Task: estimate the RPBE//rev-vdW-DF2 result for an adlayer of iPr-amd on Co/Si-terminated CoSi(100) (1.56 nm² cell, iPr-amd: N,N'-diisopropylacetamidinate) (remark: not checked against measurements).
Answer: mean energy of formation per adspecies at a surface density of 0.6 nm⁻², relative to CH4(g), NH3(g) and H2(g) 7.95 eV, mean energy of formation per adspecies at a surface density of 1.3 nm⁻², relative to CH4(g), NH3(g) and H2(g) 8.08 eV and mean energy of formation per adspecies at a surface density of 1.9 nm⁻², relative to CH4(g), NH3(g) and H2(g) 8.89 eV

Task: estimate the r²SCAN+rVV10//rev-vdW-DF2 result for cyclopentadienyl on the Ru(10-11) surface (0.93 nm² cell) (remark: not checked against measurements; a forced packing, past saturation).
Answer: mean formation energy per adsorbate at 4.3 per nm², against CH4(g) and H2(g) 4.98 eV

Q: What does optB88-vdW//rev-vdW-DF2 give for the Mo/Si-terminated tetragonal MoSi2(110) surface with an adsorbed NH2 layer (1.25 nm² cell) (remark: not checked against measurements; the surface itself rearranges; at best metastable in rev-vdW-DF2; lies above a mixture of thinner and denser layers in rev-vdW-DF2)?
A: The mean formation energy per adsorbate at 13.6 per nm², against NH3(g) and H2(g) is -0.17 eV.

Task: estimate the RPBE//rev-vdW-DF2 result for an adlayer of CH2CHCH2 on Ir(111) (1.03 nm² cell) (remark: lies above a mixture of thinner and denser layers in rev-vdW-DF2).
Answer: mean formation energy per adsorbate at 5.8 per nm², against CH4(g) and H2(g) 4.22 eV

Task: estimate the RPBE//rev-vdW-DF2 result for atomic carbon adsorbed as a layer on Si-terminated C54-TiSi2(111) (1.36 nm² cell) (remark: not checked against measurements; the surface itself rearranges; at best metastable in rev-vdW-DF2; lies above a mixture of thinner and denser layers in rev-vdW-DF2).
Answer: mean formation energy per adsorbate at 11.0 per nm², against CH4(g) and H2(g) 2.46 eV

Task: estimate the r²SCAN+rVV10//rev-vdW-DF2 result for the SiCl(ads) layer on NiSi(010) (Ni/Si-term., b < a < c) (1.16 nm² cell) (remark: not checked against measurements; lies above a mixture of thinner and denser layers in rev-vdW-DF2).
Answer: mean energy of formation per adspecies at a surface density of 3.5 nm⁻², relative to SiH4(g), HCl(g) and H2(g) -1.97 eV and mean energy of formation per adspecies at a surface density of 5.2 nm⁻², relative to SiH4(g), HCl(g) and H2(g) -1.96 eV

Q: What does r²SCAN+rVV10//rev-vdW-DF2 give for the molybdenum (110) surface with adsorbed SiF (1.12 nm² cell) (remark: at best metastable in rev-vdW-DF2)?
A: The mean energy of formation per adspecies at a surface density of 14.3 nm⁻², relative to HF(g), SiH4(g) and H2(g) is -2.14 eV.

Q: What does optB88-vdW//rev-vdW-DF2 give for adsorbed SiH3 on the Ni-terminated (100) surface of δ-Ni2Si (axis setting b < a < c) (1.05 nm² cell) (remark: not checked against measurements)?
A: The mean formation energy per adsorbate at 7.6 per nm², against SiH4(g) and H2(g) is -0.68 eV.

Q: What does rev-vdW-DF2 give for atomic nitrogen adsorbed as a layer on Si-terminated CoSi2(111) (1.12 nm² cell) (remark: not checked against measurements)?
A: The E_form per adsorbate (mean, 0.9 nm⁻², N2(g) reference) is 0.40 eV.

Task: estimate the r²SCAN+rVV10//rev-vdW-DF2 result for an adlayer of atomic H on Rh(211) (1.07 nm² cell) (remark: the slab's lower magnetic state isn't used).
Answer: E_form per adsorbate (mean, 20.6 nm⁻², H2(g) reference) -0.52 eV, E_form per adsorbate (mean, 22.5 nm⁻², H2(g) reference) -0.48 eV and E_form per adsorbate (mean, 23.4 nm⁻², H2(g) reference) -0.47 eV

Q: What does rev-vdW-DF2 give for Cl adatom layer on NiAl(110) terminated by both Al and Ni atoms (0.94 nm² cell) (remark: not checked against measurements)?
A: The E_form per adsorbate (mean, 1.1 nm⁻², Cl2(g) reference) is -1.91 eV, the E_form per adsorbate (mean, 6.4 nm⁻², Cl2(g) reference) is -2.00 eV, the E_form per adsorbate (mean, 8.5 nm⁻², Cl2(g) reference) is -2.02 eV, the E_form per adsorbate (mean, 9.6 nm⁻², Cl2(g) reference) is -1.91 eV, the E_form per adsorbate (mean, 10.7 nm⁻², Cl2(g) reference) is -1.75 eV and the E_form per adsorbate (mean, 12.8 nm⁻², Cl2(g) reference) is -1.38 eV.

Task: estimate the r²SCAN+rVV10//rev-vdW-DF2 result for an adlayer of atomic O on N-terminated ε-TaN(10-11) (1.12 nm² cell) (remark: not checked against measurements; the surface itself rearranges; at best metastable in rev-vdW-DF2; may be far too high, as forms that rebuild the surface were set aside).
Answer: E_form per adsorbate (mean, 21.4 nm⁻², O2(g) reference) -2.47 eV

Q: What does RPBE//rev-vdW-DF2 give for a CH overlayer on the Al-terminated (110) face of γ-TiAl (1.37 nm² cell) (remark: not checked against measurements)?
A: The mean formation energy per adsorbate at 0.7 per nm², against CH4(g) and H2(g) is 1.13 eV, the mean formation energy per adsorbate at 2.2 per nm², against CH4(g) and H2(g) is 1.11 eV, the mean formation energy per adsorbate at 4.4 per nm², against CH4(g) and H2(g) is 1.26 eV and the mean formation energy per adsorbate at 6.6 per nm², against CH4(g) and H2(g) is 1.48 eV.

Q: What does r²SCAN+rVV10//rev-vdW-DF2 give for atomic bromine adsorbed as a layer on Si-terminated NbSi2(10-12) (1.53 nm² cell) (remark: not checked against measurements)?
A: The E_form per adsorbate (mean, 0.7 nm⁻², Br2(g) reference) is -2.20 eV, the E_form per adsorbate (mean, 2.6 nm⁻², Br2(g) reference) is -2.22 eV, the E_form per adsorbate (mean, 3.9 nm⁻², Br2(g) reference) is -2.19 eV and the E_form per adsorbate (mean, 5.2 nm⁻², Br2(g) reference) is -2.12 eV.